First-principles data

Crystal; Symmetry; Case; observed; Theory; Remark; Electron work function [eV]
(100)-oriented orthorhombic Ag7Cu surface; Cmmm, No. 65; 15.5 Å film; -; r²SCAN; -; 4.18
LaAgAsF; -; (100) film, about 8 Å thick (on the ordered crystal's own axes); -; PBEsol+D3(BJ); -; 3.68
Cu8Sb; -; film, in (110) orientation,, about 11 Å thick, with Au for the outermost Cu; -; LDA; -; 5.56
Y5Fe2; C2/c; (100) surface, 7.7 Å film; -; PBEsol; -; 2.67
(110)-oriented monoclinic Sc8RuCu2 surface; C2/m, No. 12; 4.5 Å film; -; rev-vdW-DF2; -; 3.08
(11-20)-oriented hexagonal tantalum disilicide surface; -; 10.3 Å film; TaSi2 (P6222): work function 4.71 eV (298 K); r²SCAN; -; 4.24
Sr2Ni2Sn2N; C2/m; (010) surface, 4.2 Å film; -; r²SCAN; -; 2.85
(110)-oriented tetragonal CaLa surface; P4/nmm, No. 129; 7.9 Å film; -; r²SCAN; -; 2.81
(110)-oriented monoclinic Ba3Ga2 surface; C2/c, No. 15; 18.4 Å film; -; rev-vdW-DF2; -; 2.34
SrAgCu; -; film, in (11-20) orientation,, about 11 Å thick, with Au for the outermost Ag; -; v2-sregTM; -; 3.23
(110)-oriented cubic PdCuAl2 surface; Fm-3m, No. 225; 6.4 Å film; -; HSE06; doubtful; 4.75
Ti6Pb2O; P-3m1; (10-10) surface, 10.3 Å film; -; r²SCAN; -; 4.09
Au5Cu; P-62m; (10-10) surface, 17.0 Å film; -; optB88-vdW; -; 5.36
(110)-oriented orthorhombic AuCu2Zn surface; Pmm2, No. 25; 10.8 Å film; -; vdW-DF-C09; -; 4.75
LaPdSi; I41md; (100) surface, 8.5 Å film; -; r2SCAN+D3(BJ)-ATM; -; 3.25
(010)-oriented monoclinic Ag5F6 surface; C2/m, No. 12; 4.9 Å film; -; HSE06; -; 5.84
(100)-oriented CrB-type ScGa surface; -; 7.9 Å film; -; HSE06; -; 3.54
(100)-oriented tetragonal SrMgPt2Zn surface; I-4m2, No. 119; 8.3 Å film; -; r²SCAN; -; 3.49
PtNi4Cu4; I4/mmm; (100) surface, 11.4 Å film; -; r²SCAN; doubtful: a missing or small moment may come from starting with too little spin, or none; 4.44
Ta3Mo; P21/m; (010) surface, 6.9 Å film; -; HSE06; -; 4.86
(010)-oriented orthorhombic Ba3Sr2Pt surface; Immm, No. 71; 12.3 Å film; -; r²SCAN; -; 2.42
(100)-oriented tetragonal PrRh2Si2 surface; I4/mmm, No. 139; 6.1 Å film; -; PBEsol; -; 3.96
(11-20)-oriented rhombohedral Sc4Pt2AuAg surface; R-3m, No. 166; 9.3 Å film; -; r2SCAN+SOC; -; 3.60
(010)-oriented monoclinic ZrTaW2C4 surface; P2_1/m, No. 11; 7.8 Å film; -; r2SCAN+D3(BJ)+SOC; -; 3.97